Formula & Symmetry & Theory & Calculated energy of the lowest unoccupied state relative to the highest occupied state [eV] \\
\hline
CdS$_{3}$TeZn$_{3}$ & P3m1 & HSE12s & 0.058 \\